Computed values

According to PET-MAD-S 1.6 (machine-learned potential), trigonal CdSeTeZn in No. 156 has a volume of 28.7 Å³/atom.